Computed values

[Cd(C$_2$HO$_4$)(H$_2$O)$_5$]⁺ in aqueous solution (octahedral, singlet, ligand bound by 1 carboxyl O, protonated at carboxyl O; ligand, in any protonation state: oxalate) was studied in B3LYP-D4/C-PCM with no outer waters, where its Cd–O(carboxyl) bond length equals 2.296 angstrom, its shortest Cd–OH2 bond length equals 2.333 angstrom and its max. cadmium–water bond length r(Cd–O$_w$) equals 2.357 angstrom.